First-principles data

r²SCAN run on bcc Mo Σ17(530)/[001] symmetric tilt GB with S solute atoms, segregant areal density 1.15 nm^-2 (remark: this method missed its lab check) finished: ΔE_seg of the lowest-energy segregation site vs. the most stable bulk Mo site (negative = favourable) = -2.52 eV